Al2B2GaN5 in R3m, rhombohedral, R3m order with 12% unlike pairs
functional: HSEsol
calculated E_gap: 3.56 eV

CrO3Y in Pnma, orthorhombic, +1% biaxial strain in the (100) plane
functional: revTPSS
remark: not the ground state
net spin moment: 0.60 Bohr magnetons per atom

HfCrN2 in P-3m1
functional: GGA-PBE
density of states within about 0.2 eV of the Fermi energy: 0.289 states/eV per atom
mean carrier speed at the Fermi energy: 4.484 10⁵ m/s
spin polarisation of the electronic states near the Fermi level: 33.10 %
largest on-site spin moment: 2.163 μ_B

HfMoN2 in P-6m2, hexagonal
functional: r²SCAN+SOC
calculated E_gap: 0.00 eV

AsGa3P2 in P3m1, trigonal, at 4 GPa
functional: GW (G₀W₀@PBE)
calculated E_gap: 1.78 eV

CeO in Fm-3m, cubic, -1.5% biaxial strain in the (111) plane, other dimensions held
functional: GGA-PBEsol
mean nearest-neighbour distance: 2.432 Å
shortest O–neighbor distance in the first coordination shell: 2.432 Å
first-shell O bond distance (max.): 2.432 Å

CdCoO4Zn2 in Pm, monoclinic
functional: GGA-PBE
ΔE_f: -1.11 eV per atom

BN, 2D form, +1% biaxial strain in its plane
functional: HSE06@PBE
VBM depth below vacuum: 6.66 eV